We ran r2SCAN+rVV10 on the (11-23) surface of La2NI2 in R-3m and found that its E_vac − E_F is 3.40 eV.
We ran r2SCAN on the (170) surface plane of YNiAl2 in Cmcm (ISPIN = 1) and found that its E_vac − E_F is 3.18 eV.
When the (100) surface plane of CsK4Bi4 in C2/m is calculated with r2SCAN+rVV10, the E_vac − E_F is 2.11 eV.
In the lab, TiSi2 (Fddd) shows a work function of 3.95 eV. We ran r2SCAN on the (10-11) surface plane of C40 TiSi2 and found that its E_vac − E_F is 4.64 eV.
We ran r2SCAN on the (310) surface plane of Ta5Ge3 in I4/mcm and found that its E_vac − E_F is 4.45 eV.
We ran PBEsol on the (312) surface plane of Th2Tl in I4/mcm and found that its E_vac − E_F is 3.52 eV.
When the (110) surface plane of B2 MgAg in Pm-3m is calculated with r2SCAN, the E_vac − E_F is 4.09 eV.
When the (221) surface plane of ZrZn2Sn in P4/mmm is calculated with r2SCAN, the E_vac − E_F is 4.12 eV.
When HfSi2 (Cmcm) is measured, the work function is 4.51 eV (298 K). We ran r2SCAN+rVV10 on the (010) surface plane of C49 HfSi2 in Cmcm and found that its E_vac − E_F is 4.31 eV.
When the (110) surface plane of Fe7Au in Im-3m is calculated with r2SCAN, the E_vac − E_F is 4.09 eV.
We ran r2SCAN on the (10-12) surface plane of NiAs-type TiSb and found that its E_vac − E_F is 4.12 eV.
We ran r2SCAN on the (011) surface plane of La2Cu2Ga in Immm and found that its E_vac − E_F is 2.45 eV.
When the (112) surface of Cu6Al5 in Cmmm is calculated with r2SCAN, the E_vac − E_F is 4.46 eV.
We ran r2SCAN on the (110) surface of TiW in Fd-3m and found that its E_vac − E_F is 4.55 eV.
We ran r2SCAN on the (20-21) surface plane of BaPt3In2 in P6/mmm and found that its E_vac − E_F is 3.47 eV.
We ran r2SCAN on the (100) surface of Ca2GaSnN in P21/m and found that its E_vac − E_F is 1.80 eV.
We ran r2SCAN on the (02-23) surface plane of Ti2Mn4Al3 in P-3m1 and found that its E_vac − E_F is 3.69 eV.
When the (10-10) surface of Zr6N in P-31m is calculated with r2SCAN, the E_vac − E_F is 3.09 eV.
We ran r2SCAN on the (010) surface plane of NiIrO4 in Cmmm and found that its E_vac − E_F is 6.83 eV.
When the (10-1) surface plane of Bi5Ir2O12 in C2/m is calculated with r2SCAN, the E_vac − E_F is 4.23 eV.
When the (103) surface of Ti3C2N in Immm is calculated with r2SCAN, the E_vac − E_F is 3.69 eV.
We ran r2SCAN on the (102) surface of MgCu3 in Pmmn and found that its E_vac − E_F is 4.18 eV.
We ran r2SCAN on the (100) surface plane of rocksalt ScBi in Fm-3m and found that its E_vac − E_F is 4.12 eV.
When the (110) surface plane of TiNbTc2 in Fm-3m is calculated with r2SCAN+rVV10, the E_vac − E_F is 4.60 eV.